DFT results

rock-salt CdS | DFT-PBEsol | median energy of optical excitations: 4.379 eV
SnTeO5 (space group C2/c) | DFT (r2SCAN) | median energy of optical excitations: 8.151 eV
Mg4Ag2InGaS8 (space group Amm2) | mTASK | median energy of optical excitations: 8.802 eV
cubic BaSnO<sub>3</sub> (space group Pm-3m, no. 221) | DFT (r2SCAN) | median energy of optical excitations: 9.346 eV
SrGe<sub>2</sub>O<sub>5</sub> (space group P-1, no. 2) | DFT (r2SCAN) | median energy of optical excitations: 10.72 eV
LaCuSO (space group R3m, no. 160) | PBEsol0 | median energy of optical excitations: 7.502 eV
ScVO<sub>4</sub> (space group Cmcm, no. 63) | hybrid DFT (HSE06) | median energy of optical excitations: 8.727 eV
Li<sub>3</sub>VS<sub>3</sub>Se (space group R3m, no. 160) | HSEsol | median energy of optical excitations: 5.877 eV
SrPbBaBN<sub>3</sub> (space group I4/mmm, no. 139) | DFT (r2SCAN) | median energy of optical excitations: 3.990 eV
GaIn<sub>2</sub>N<sub>3</sub> (space group Cc, no. 9) | DFT (r2SCAN) | median energy of optical excitations: 5.208 eV
Ra<sub>2</sub>Na<sub>3</sub>AgSi<sub>2</sub>S<sub>8</sub> (space group P2, no. 3) | hybrid DFT (HSE06) | median energy of optical excitations: 7.609 eV
Mg<sub>4</sub>SnSe<sub>2</sub>STe<sub>2</sub> (space group Pm, no. 6) | hybrid DFT (HSE06) | median energy of optical excitations: 4.563 eV
α-cristobalite SiO2 (space group P41212), neutral Si interstitial, 24-atom cell | DFT (r2SCAN) | median energy of optical excitations: 12.04 eV
Lu2ZrTiO7 (space group Imma) | DD-r²SCANH | median energy of optical excitations: 10.16 eV
BaGeN2 (space group I-42d) | r²SCAN50 | median energy of optical excitations: 11.00 eV
YInCu<sub>2</sub>Sn<sub>2</sub>S<sub>6</sub> (space group C2, no. 5) | hybrid DFT (HSE06) | median energy of optical excitations: 4.966 eV
AgC$_4$Cu$_3$N$_4$O$_4$ (space group P$\bar{1}$) | HSE06+D3(BJ) | median energy of optical excitations: 6.256 eV
SrBi2O6 (space group P-31m), Nb substituting for Bi, 16.7% Nb | DFT-PBEsol | median energy of optical excitations: 6.921 eV
HfS2Cl2 (space group C2/m) | rev-vdW-DF2 | median energy of optical excitations: 6.279 eV
BaAl4O7 (space group Pmn21) | DFT (r2SCAN) | median energy of optical excitations: 12.06 eV
CdMg<sub>2</sub>Zn<sub>2</sub>O<sub>5</sub> (space group C2, no. 5) | SCAN | median energy of optical excitations: 8.254 eV
Mg3SnSTe3 (space group Cm) | DFT-PBEsol | median energy of optical excitations: 3.238 eV
Ca<sub>4</sub>H<sub>3</sub>F<sub>5</sub> (space group P-43m, no. 215) | hybrid DFT (HSE06) | median energy of optical excitations: 12.09 eV | alloy formation enthalpy from the Fm-3m parent compounds CaF<sub>2</sub> and CaH<sub>2</sub>: 8.750 meV per atom
SrYCuSTe<sub>2</sub> (space group Cmcm, no. 63) | DFT (r2SCAN) | median energy of optical excitations: 4.621 eV
Ti<sub>2</sub>Pt<sub>2</sub>AlSb (space group I-42d, no. 122) | DFT (r2SCAN) | median energy of optical excitations: 2.760 eV
La<sub>2</sub>W<sub>3</sub>O<sub>12</sub> (space group C2/c, no. 15) | DFT (r2SCAN) | median energy of optical excitations: 8.437 eV
CuAgN2C2O2 (space group P-1) | r²SCAN+D3(BJ) | median energy of optical excitations: 5.207 eV
zinc-blende ScN | LAK | median energy of optical excitations: 6.329 eV
RaAg<sub>2</sub>SiS<sub>4</sub> (space group I222, no. 23) | HSE12s | median energy of optical excitations: 7.031 eV
BeZn2Hg2Te5 (space group Pm) | hybrid DFT (HSE06) | median energy of optical excitations: 4.725 eV
Cu<sub>2</sub>HfSe<sub>2</sub>S (space group P2<sub>1</sub>/m, no. 11) | hybrid DFT (HSE06) | median energy of optical excitations: 4.608 eV
NaAg5As2S8 (space group Pm) | DFT (r2SCAN) | median energy of optical excitations: 4.907 eV | alloy formation enthalpy from the Pmn21 parent compounds Ag<sub>3</sub>AsS<sub>4</sub> and Na<sub>3</sub>AsS<sub>4</sub>: -2.858 meV per atom